Simulation summary

Formula  Symmetry  Case  Functional  Remark  Result
HfZrO4  Pc  interstitial N, net spin 1 μB at charge 0 and 0 μB at charge -1  DD-r²SCAN  -  mass-weighted displacement ΔQ between the charge states (0/-1) 5.30 amu^½ Å; largest displacement of an atom between the charge states (0/-1) 0.66 Å
OOH on CH₃-precovered Ru(0001) (5.9 CH₃/nm²)  -  lateral cell area: 1.02 nm²  r²SCAN+rVV10//rev-vdW-DF2  the same calculation in rev-vdW-DF2 missed its lab check on clean surfaces; an adsorbed state may be short-lived  formation energy (against H2O(g) and H2(g)) 3.26 eV
α-Al₂O₃  R3̄c  F–Mg complex (FO–MgAl), charge -1, spin 1/2, about C1 symmetry, nucleus: Al with 5 O at 1.83 to 2.04 Å, with the most spin  r²SCAN on HSE06 geometries  this charge is never the stable one  quadrupole coupling eQVzz/h of ²⁷Al -7.88 MHz; net spin on the atom (in its Voronoi cell) 0.291 electrons
zinc-blende Si₀.₅Ge₀.₅  -  B–vacancy complex (BGe–VGe), chemically ordered alloy, total spin moment of 1 μ_B in the 0 charge state and 0 μ_B in the -1 charge state  DD-r²SCAN  the same atoms are lower as another defect; the spin is unsure; a lower electronic state was found; from an extrapolated curve; such values missed their lab check  relaxation energy (charge 0, from the geometry of charge -1) 0.34 eV; Huang Rhys factor (charge 0, from the geometry of charge -1) 22
InAl7N8  Cm  Pt on In's site, an ordered alloy, with the pure elements as reservoirs  hybrid DFT (HSE06)  a hybrid suits this metal reservoir poorly; not checked against measurements  formation energy with Fermi level in mid gap 3.86 eV; most stable charge with Fermi level in mid gap 0.00 e; formation energy with Fermi level at valence band top (charge +2) 1.71 eV; formation energy with Fermi level at valence band top (charge +1) 2.37 eV; formation energy with Fermi level at valence band top (charge 0) 3.86 eV; formation energy with Fermi level at valence band top (charge -1) 6.60 eV
the reaction CH4* → CH3* + H* on Mo(321) precovered with 7.2 CH3 per nm²  -  1.11 nm² cell  optB88-vdW//rev-vdW-DF2  the same calculation in rev-vdW-DF2 missed its lab check on clean surfaces' barriers; the search may have missed a lower arrangement of the layer  activation barrier from the adsorbed reactant 1.16 eV; reverse activation barrier from the separately adsorbed products 1.42 eV; energy of the transition state relative to the gas-phase reactant 0.89 eV; energy of the transition state less that on the clean surface, both relative to the gas 0.52 eV
hexagonal La₂O₃(0001), initially bare, with 3.3 O per nm² each replaced by 2 F  -  A = 1.20 nm² per surface cell  HSE06//r²SCAN+rVV10  a rebuilt layer, which a real surface needn't reach  shift of the vacuum level from the unmodified surface (against the potential deep in the slab) -0.42 eV
4H-SiC  P6₃mc  interstitial Ru atom (Ruᵢ), spin-polarized, total moment 1 μB at charge state +1 and 0 μB at charge state 0, not the lowest-energy structure but a metastable one at charge state +1  hybrid DFT (HSE06)  one charge is never the lowest (negative U); from an extrapolated curve; such barriers missed their lab check, and real ones can be far lower  classical capture barrier from the configuration-coordinate curves (hole capture at charge 0) 1.24 eV
Nb4N3  I4/mmm  Ga migration by the vacancy mechanism, on Nb's site, paired with a vacancy of Nb  DFT (r2SCAN)  not checked against measurements; activation energies built on it missed their lab check  migration barrier (within the (001) plane) 3.60 eV; upper bound on the migration barrier (in all three dimensions) 3.78 eV; top of the highest hop in which the guest moves (above the lowest guest-vacancy pair) 1.36 eV
Si-C bond oxidation of Si(OH)₂F-CH₂SiH₃ (cluster model for SiC or SiCO) by aqueous HO₂⁻  -  extra explicit H2O: 3, etchant: 1 mol/L, reaction type: multistep oxidation  DLPNO-CCSD(T)/CBS//B3LYP-D4 plus ωB97M-V/SMD solvation  this method missed its lab check  Gibbs energy barrier at 25 °C (largest rise from the reactants or any minimum reached first) 102.4 kJ/mol; log10 of the Eyring rate per bond in s⁻¹ (25 °C, 1 mol/L of etchant) -5.1
baddeleyite (ZrO₂)  -  Sc–vacancy complex (ScZr–VO), charge-state-specific ground-state geometry  hybrid DFT (HSE06)  not checked against measurements  relaxation volume (charge -1, Fermi level at the valence band top) -1.0 Å³; relaxation volume (charge -1, Fermi level at the conduction band bottom) -0.4 Å³; slope of the formation energy with tensile biaxial strain in the (001) plane (charge -1, Fermi level at the valence band top) -47 meV/%; slope of the formation energy with tensile strain under uniaxial stress along [100] (charge -1, Fermi level at the valence band top) -40 meV/%
nitrided SiO2 on Si(001)  -  Si atom (bonded to 4 O at 1.61 to 1.63 Å; bonded to the added O; 5.7 Å into the amorphous SiO2 from the other interface) at a Si dangling bond (backed by three O) with added OH (charge 0; 5.4 Å into the amorphous SiO2 from the interface) in a stack  hybrid DFT (HSE06)  one small model of the interface  intrinsic-atomic-orbital (IAO) charge of Si (ground state) 1.83 e